DFT results

Compound	Space group	Case	Theory	Remark	Result
Zn3CuO4 (zinc copper oxide)	P-43m	-	SevenNet-0 (machine-learned potential)	-	shear modulus (Hill average) 27.96 GPa; Young's modulus (Hill average) 78.45 GPa; elastic constant C11 150.4 GPa; elastic constant C12 126.9 GPa; elastic constant C44 49.21 GPa; Poisson's ratio (Hill average) 0.403
Cs2NiIClBr2	Pm	-	HSE	-	formation energy -1.44 eV per atom
FeHfF6 (iron hafnium fluoride)	R-3	-	MACE-MPA-0 (machine-learned potential)	-	volume 17.4 Å³ per atom
La4Zn4Al3In	Pm	-	DFT-LDA	doubtful: it includes the strain energy of another functional's geometry	formation energy -0.43 eV per atom
Ag2CdSnSTe3	Cc	-	PET-OMAD-S (machine-learned potential)	-	volume 30.3 Å³ per atom
InGa2BSb4	R3m	at 1 GPa	HISS	-	volume 26.6 Å³ per atom
FePd6Pt intermetallic	P4/mmm	-	GGA-PBEsol	-	magnetic moment 0.64 μB per atom
Hf2Zr2Se7Te	Pm	[100] axis strained uniaxially by -0.75%	rev-vdW-DF2	-	volume 25.6 Å³ per atom
Cd2SeTe	P-4m2	-	r²SCAN	-	volume 32.0 Å³ per atom
Sn2CdS3 (tin cadmium sulfide)	I4/mmm	ordered, space group I4mm	rVV10	-	calculated band gap 0.00 eV
TlGeS3	P-31m	-	PBEsol+D3(BJ)	-	formation energy -0.34 eV per atom
Hf3TiFe8	R3m	-	PBEsol+DMFT	-	largest lasting moment of a d shell in the paramagnet 0.730 μB; largest instantaneous moment of a d shell 1.932 μB; mass enhancement of the quasiparticles 1.875
TiSn3S7Se	R3m	[0001] axis strained uniaxially by -2%	GGA-PBEsol	doubtful: the gap is so narrow that the bands may be inverted	electron effective mass 0.66 electron masses
ZrPt3Se5Te3	P3m1	-	SCAN+rVV10	doubtful: it includes the strain energy of another functional's geometry	formation energy -0.59 eV per atom
ScPb2TaO6 (scandium lead tantalum oxide)	P4/mmm	-	GGA-PBEsol	doubtful	hole mass (harmonic mean over directions) 0.487 m_e
InGaB2As4	Cm	at 10 GPa	r2SCAN-L	-	median energy of the optical transitions 4.370 eV
WRu3CoSi5 (tungsten ruthenium cobalt silicide)	P4mm	-2.4% isotropic strain within the (001) plane	PET-OMat-S (machine-learned potential)	-	energy relative to the unstrained cell 19.16 meV/atom; mean in-plane stress, positive in tension -10.35 GPa
SrTaSbO6	P312	-	DD-r2SCANH	-	calculated band gap 5.93 eV
CaPtO3 (calcium platinum oxide)	Cmcm	-	r²SCAN	-	longest distance from O to its first shell of neighbours 2.054 Å
Hf2IrAl5	C2/m	-	HSE03	-	calculated band gap 0.00 eV
Y2RePt3Si4 (yttrium rhenium platinum silicide)	P-4m2	-	r²SCAN	-	volume 17.1 Å³ per atom
Nb5Au3 intermetallic	P4/mmm	-	GGA-PBEsol	-	formation energy -0.15 eV per atom
Mo3W3Si2 (molybdenum tungsten silicide)	R32	-	optB88-vdW	-	density of states within about 0.2 eV of the Fermi level 0.453 states/eV per atom
Rb2PdH6	Fm-3m	-	GGA-PBEsol	without LO-TO splitting	highest zone-center phonon 1948 cm⁻¹
Mg2Zn3Te2O3	P1	-	DFT-LDA	-	calculated smallest direct gap 0.645 eV
CdHgSSe	P3m1	-	AM05	-	volume 27.1 Å³ per atom
BaSrYFeO6	F-43m	-	WC	-	calculated band gap 0.29 eV
SrSe2 (strontium selenide)	Pnma	-	HSE	doubtful: the k-mesh, or the interpolation on it, may be too coarse	calculated band gap 0.60 eV
zinc blende SiSn	-	+0.75% isotropic strain within the (111) plane	GFN1-xTB (tight binding)	-	volume 27.7 Å³ per atom
LaNiGe (lanthanum nickel germanide)	P63/mmc	-	MACE-MPA-0 (machine-learned potential)	-	lowest optical phonon at the zone centre (negative if imaginary) 68.10 cm⁻¹
FeBi2O6 (iron bismuth oxide)	Pnnm	-	r²SCAN	-	magnetic moment 0.23 μB per atom
RuRhCo intermetallic	P3m1	-	PET-OMat-S (machine-learned potential)	-	bulk modulus 205 GPa